crystal	symmetry	system	theory	E_f [eV per atom]
Ti16Ge8Si24C	P1	no spin	DFT-r2SCAN	-0.42
HfZr4N4	I4/m	-	DFT-r2SCAN	-1.75